Al5CoLa (P4/mmm, tetragonal) by PET-OMat-S (machine-learned potential) -> bulk modulus B_0 82 GPa
Fe4NbRu (F-43m, cubic) by GGA-PBEsol -> bulk modulus B_0 230 GPa
Cd2Si2P3Bi (C2) by MACE-MPA-0 (machine-learned potential) -> bulk modulus B_0 58 GPa
LaYSn2 (Amm2) by SevenNet-l3i5 (machine-learned potential) -> bulk modulus B_0 57 GPa